Simulation summary

vdW-DF-C09 run on ScCl (R-3m) finished: density of states within about 0.2 eV of the Fermi energy = 1.720 states/eV per atom, Fermi velocity averaged over the Fermi surface = 0.946 10⁵ m/s
LDA run on stannite Cu2FeSnS4, +4.5% uniaxial strain along [110] finished: density of states within about 0.2 eV of the Fermi energy = 0.452 states/eV per atom, spin polarization ratio near the Fermi energy = -31.89 %, maximum local spin moment = 2.792 μB, energy relative to the unstrained structure = 7.855 meV per atom, σ (uniaxial, tension positive) = 2.983 GPa
rVV10 run on Hf2SeTe3 (P3m1) finished: density of states within about 0.2 eV of the Fermi energy = 0.224 states/eV per atom, Voigt–Reuss–Hill shear modulus = 15.32 GPa, Young's modulus E in the Hill approximation = 39.86 GPa, C11 = 88.78 GPa, C12 = 32.15 GPa, C13 = 12.63 GPa
rev-vdW-DF2 run on HfTaNbC3 (P3m1), -3% uniaxial strain along [0001] finished: density of states within about 0.2 eV of the Fermi energy = 0.253 states/eV per atom, energy relative to the unstrained structure = 15.43 meV per atom, σ (uniaxial, tension positive) = -14.36 GPa
r2SCAN+D4 run on Ga2AlSb3 (C2/m), +1% biaxial strain in the (001) plane finished: density of states within about 0.2 eV of the Fermi energy = 0.330 states/eV per atom
GGA-PBEsol run on Mg4VN4 (P-43m), -1.2% biaxial strain in the (110) plane finished: density of states within about 0.2 eV of the Fermi energy = 0.330 states/eV per atom, spin polarization ratio near the Fermi energy = 98.69 %, maximum local spin moment = 0.957 μB, energy relative to the unstrained structure = 2.949 meV per atom, ⟨σ∥⟩ (tension positive) = -3.191 GPa
GGA-PBE run on ordered Ge0.5Si2Sn0.5C2 (Imm2), +2% biaxial strain in the (001) plane finished: density of states within about 0.2 eV of the Fermi energy = 0.111 states/eV per atom, energy relative to the unstrained structure = 9.105 meV per atom, ⟨σ∥⟩ (tension positive) = 5.479 GPa
GGA-PBE run on NaSrTa2O6 (Cmmm), +2% biaxial strain in the (001) plane finished: density of states within about 0.2 eV of the Fermi energy = 0.171 states/eV per atom
PBE+D3(BJ) run on In2Ga2PBi3 (Pmm2), on the lattice of In2Al2PBi3 finished: density of states within about 0.2 eV of the Fermi energy = 0.088 states/eV per atom
r2SCAN+rVV10 run on InGa2PBi2 (I-4m2), +3% biaxial strain in the (001) plane, other dimensions held finished: density of states within about 0.2 eV of the Fermi energy = 0.097 states/eV per atom
GGA-PBE run on Rb2CdHfTe4 (P-6m2) (remark: doubtful) finished: density of states within about 0.2 eV of the Fermi energy = 0.665 states/eV per atom
GGA-PBE run on SnPbSi (Cm) finished: density of states within about 0.2 eV of the Fermi energy = 0.122 states/eV per atom, Voigt–Reuss–Hill shear modulus = 23.07 GPa, Young's modulus E in the Hill approximation = 57.89 GPa